[LAK with a full core hole on r²SCAN geometries] amorphous In-Zn oxide (In:Zn = 1:5), O atom (neighbours Zn at 1.96 Å (which has 4 O), Zn at 1.97 Å (4 O), Zn at 2.08 Å (4 O), Zn at 2.18 Å (3 O); 2.72 Å from the defect) at an O vacancy (charge 0; the missing O was bonded to 4 Zn; nearest metals Zn at 1.4 Å, Zn at 1.7 Å, Zn at 2.1 Å, Zn at 2.5 Å and Zn at 3.6 Å), 1 eV broadening, energy scale calibrated to ZnO's measured peak (remark: such values missed their lab check; a learned potential made the glass): O K-edge absorption threshold (taken at a cross-section of 0.25 Mb) = 531.55 eV, E_centroid (O K-edge XAS, 528–548 eV) = 538.24 eV, energy position of peak 1 of 2 in the O K-edge X-ray absorption near-edge structure = 533.8 eV, E_peak (O K-edge XAS, 2nd of 2 peaks) = 542.6 eV
[LAK with a full core hole on r²SCAN geometries] amorphous Ga-Zn oxide (Ga:Zn = 1:5), O atom (neighbours Ga at 1.87 Å (which has 4 O), Zn at 1.99 Å (4 O), Zn at 2.05 Å (5 O), Zn at 2.06 Å (4 O)), defect-free, quenched sample 5, 1 eV broadening, energy scale calibrated to ZnO's measured peak (remark: such values missed their lab check; a learned potential made the glass): O K-edge absorption threshold (taken at a cross-section of 0.25 Mb) = 532.37 eV, E_centroid (O K-edge XAS, 528–548 eV) = 538.59 eV, energy position of peak 1 of 3 in the O K-edge X-ray absorption near-edge structure = 534.2 eV, E_peak (O K-edge XAS, 2nd of 3 peaks) = 536.0 eV, energy position of peak 3 of 3 in the O K-edge absorption spectrum = 543.8 eV
[r²SCAN with half a core hole] Ga-Zn-O in the amorphous phase (Ga:Zn at. ratio 5:1), O atom (neighbours Ga at 1.91 Å (which has 4 O), Ga at 1.93 Å (4 O), Ga at 2.00 Å (4 O); 2.1 Å from the defect) at an O vacancy (charge +2; the missing O was bonded to 3 Ga; nearest metals Ga at 1.9 Å, Ga at 2.8 Å, Ga at 2.9 Å, Ga at 3.1 Å and Ga at 3.6 Å), convolved with a 1 eV broadening function, energies calibrated on the observed peak of ZnO (remark: such values missed their lab check; a learned potential made the glass; includes a lasting rearrangement of the glass): O K-edge absorption threshold (taken at a cross-section of 0.25 Mb) = 532.58 eV, E_centroid (O K-edge XAS, 528–548 eV) = 538.81 eV, energy position of peak 1 of 2 in the O K-edge X-ray absorption near-edge structure = 534.2 eV, E_peak (O K-edge XAS, 2nd of 2 peaks) = 541.8 eV
[r²SCAN with a full core hole] low-density a-InGaZnO4 (ρ = 5.24 g/cm³), O atom (neighbours Zn at 1.88 Å (which has 3 O), Zn at 2.00 Å (4 O), Zn at 2.03 Å (4 O), Zn at 2.06 Å (5 O)), no defects, quench #5, broadening = 1 eV, energy calibrated to expt. ZnO peak (remark: such values missed their lab check; a learned potential made the glass): O K-edge absorption threshold (taken at a cross-section of 0.25 Mb) = 531.76 eV, E_centroid (O K-edge XAS, 528–548 eV) = 538.50 eV, energy position of peak 1 of 4 in the O K-edge X-ray absorption near-edge structure = 534.2 eV, E_peak (O K-edge XAS, 2nd of 4 peaks) = 537.4 eV, energy position of peak 3 of 4 in the O K-edge absorption spectrum = 539.3 eV, O K-edge XANES peak energy (peak 4 of 4) = 544.0 eV